According to DFT-PBEsol, Rb₂ClBr in P4/mmm (+3% biaxial strain parallel to (001)) has a calculated E_g (direct) of 3.925 eV.